DFT results

Rh (rhodium metal) (space group Fm-3m, cubic), cleavage through a sheet of Zn on Rh sites in the (111) plane, 4.0 Zn per nm² or 1 per 4 primitive cells of the plane, neutral cell, cut between atomic planes 2.19 Å apart
functional: RPBE on rescaled r2SCAN geometries
remark: not checked against measurements; may be of another magnetic state
change in work of separation per Zn solute atom vs. the undoped crystal, without surface relaxation: -0.35 eV
maximum traction under rigid separation (estimated at the r2SCAN peak-traction opening): 27.6 GPa
relative shift of the maximum traction from the pure-crystal value, estimated at the opening of maximum traction in r2SCAN: -7.4 %

gaseous CoCp(chd)⁻, doublet, anion of: (1,3-cyclohexadiene)(cyclopentadienyl)cobalt
functional: B2GP-PLYP-D3(BJ)//ωB97X-D3(BJ)
electronic energy of the quartet relative to the doublet: 0.73 eV

α-quartz SiO2 (space group P3221), F on O's site next to a vacancy of O, net spin 1 μB at charge +2 and 0 μB at charge +1, in a metastable form at charge +2
functional: hybrid DFT (HSE06)
remark: one charge is never the lowest (negative U); the pair isn't bound at some charges
trap level Et − Ev (2+/+): 0.00 eV
trap depth Ec − Et (2+/+): 7.82 eV

MoSi2 (molybdenum disilicide) (space group I4/mmm, tetragonal), vanadium atom occupying a Mo lattice site
functional: DFT (r2SCAN)
remark: not checked against measurements; may not be converged with the cell's size
dissolution energy of V with elemental bulk V and Mo as reference states: 0.13 eV

HfO2 with an amorphous structure, one triplet O2 molecule, at one cell's bottleneck, in a ring of 4 Hf and 4 O atoms, centred 1.64 Å from the nearest atom of the undisturbed glass, closest contact O to O 2.11 Å
functional: r2SCAN+rVV10
remark: a learned potential made the glass; bonds of the glass change; the search can miss sites where the gas takes an electron or reacts; for the intact gas, which may also react with the glass; the gas is partly an ion, which semilocal DFT favours; some of the gas's spin passes to the glass; a lower path may be missing
jump distance: 2.5 Å
maximum net host-atom displacement Δr_max for the jump: 1.7 Å
barrier height of that single hop above the higher of its two minima, at coarser numerical settings: 0.49 eV
Em of that single hop from its lower-energy site (coarser settings): 1.15 eV

reaction RuO(cymene)* → Ru(cymene)* + O* on Ru(10-15) precovered with 8.9 O per nm², 1.69 nm² cell, cymene: p-cymene
functional: optB88-vdW//rev-vdW-DF2
remark: this method puts whole depositions too far uphill; the layer rearranges into a higher form than its reference, and a lower one may exist; the layer rearranges into a lower form than its reference; the layer has a lower arrangement that the search missed; the search may have missed a lower arrangement of the layer
reaction energy at infinite separation of the adsorbed species: -0.84 eV

H-Si(100) surface (2×1, 1 H on each dimer atom), etch step (*Si)2SiBr2 → the surface without it + SiBr2(g) (SiBr2 leaving; once the site has reacted with 1 HBr), 1.18 nm² cell
functional: HSE06-D3(BJ)//r2SCAN+rVV10 with a ωB97M-V cluster correction
remark: r2SCAN+rVV10 missed its lab check on barriers; a lower path may exist; the products lie above the transition state; the saddle covers only part of the step
overall activation energy (maximum energy rise from any state to any later state, desorption included): 3.57 eV

monoclinic zirconium dioxide (space group P21/c, monoclinic), C–Si defect pair (C_O–Si_Zr), charge +3, spin 1/2, on the O site with 3 Zr at a mean 2.09 Å, about C1 symmetry, nucleus: Zr with 7 O at 2.05 to 2.46 Å, 3.21 Å from the atom with the most spin
functional: hybrid DFT (HSE06)
remark: the isotropic part is numerically unsure by about 3 MHz; the isotropic part lacks core polarization
smallest-magnitude principal value of the ⁹¹Zr hyperfine tensor: -22.7 MHz
⁹¹Zr hyperfine interaction tensor eigenvalue of second-largest magnitude: -22.9 MHz
A(⁹¹Zr) principal value (largest in magnitude): -31.2 MHz

ZrC (zirconium monocarbide) (space group Fm-3m, cubic), Pd diffusing by the vacancy mechanism, on Zr's site, paired with a vacancy of Zr, rich limits set by the pure elements or spontaneous vacancies, ignoring other compounds
functional: PBEsol on r2SCAN geometries
remark: the same calculation in r2SCAN missed its lab check; a lower path may be missing; diffusion in real samples may be far faster
Ea for diffusion, equilibrium cv, Zr-rich: 9.30 eV
Ea for diffusion, equilibrium cv, C-rich: 8.33 eV

bare GaN(10-10), surface Ga atom (bonded to 3 N, and to C of the adsorbate; 0.1 Å above the adsorbate-free surface's top heavy atom) beside intact adsorbed C2H4, coverage 1.01 per nm²
functional: PBEsol ΔSCF on r2SCAN+rVV10 geometries
remark: its lab check passed, but had no case like this
ΔBE(Ga 2p3/2) vs. the substrate peak: 0.08 eV

N2H4 adsorbed on Ir(211) precovered with 1.6 hfac per nm², 1.82 nm² cell, hfac: hexafluoroacetylacetonate
functional: r2SCAN+rVV10//rev-vdW-DF2
remark: the same calculation in rev-vdW-DF2 missed its lab check on clean surfaces; the clean surface's cell may differ in width
ΔE_ads relative to the clean surface (positive = weaker adsorption): -0.69 eV

Al2O3 (amorphous, 7.2 surface OH per nm²), N atom (bonded to 2 C and Zr) of intact adsorbed ZrCp(NMe2)3, coverage 0.45 per nm²
functional: HSE06 ΔSCF on r2SCAN+rVV10 geometries
remark: not checked against measurements; one small patch, and a learned potential made the glass; the surface is metastable, as it has a lower form; at best metastable, as a reacted form is lower; a bond of the surface opens
N 1s core-level binding-energy shift relative to N bonded to 2 C and Zr in gaseous ZrCp(NMe2)3, averaged over 3 such atoms: 0.66 eV

beta-Ga2O3 (010) (clean surface), surface Ga atom (bonded to 4 O, and to Cl of the adsorbate; 0.3 Å below the adsorbate-free surface's top heavy atom) beside intact adsorbed MoO2Cl2, coverage 0.73 per nm²
functional: r2SCAN+rVV10
remark: the surface is metastable, as it has a lower form; at best metastable, as a reacted form is lower
minimum Ga–O bond length: 1.80 Å
longest Ga–O bond length: 2.19 Å
length of the Ga-Cl bond to the adsorbed species: 2.29 Å

(0001) face of wurtzite-structure ZnO after hydroxylation, carrying 5.6 OH bridges per nm², N atom (in C2H7InNO; bonded to 2 C and In, and to Zn of the surface) of the adsorbed product of the step O-In(NMe2)2* + H2O → O-In(NMe2)(OH)* + HNMe2 (earlier: In(NMe2)3 monomer binds at O-H and loses NMe2 as HNMe2), coverage 0.92 per nm²
functional: r2SCAN on r2SCAN+rVV10 geometries
remark: the slab has an unscreened polarization field; the product may have lower forms
N Bader charge (ground state): -1.21 e
N Bader charge (core-hole state, incl. hole charge): -1.18 e
Bader electron gain ΔN of the adsorbate in response to core ionization (overestimates the transferred charge): 0.30

isolated Mn adatom on Mo(110) under 1.5% biaxial compressive strain
functional: DFT (PBEsol)
remark: the same calculation in r2SCAN+rVV10 missed its lab check on metal adatoms
ΔE_ads from the free atom (negative = exothermic): -3.705 eV

reaction Ni(CH2CHCH2)(Cp)* → Ni(CH2CHCH)(Cp)* + H* on Al/Ni-terminated NiAl(110) precovered with 4.3 C2H5 per nm², 0.94 nm² cell
functional: harmonic transition-state theory on RPBE//rev-vdW-DF2
remark: the layer rearranges into a higher form than its reference, and a lower one may exist; may be too fast, as any rise to the separated fragments isn't counted; the reactant is unbound in this method, so this means little
log10(kf/s⁻¹) at 200 °C: -8.3
log10(kf/s⁻¹) at 300 °C: -4.7
log10(kf/s⁻¹) at 400 °C: -2.2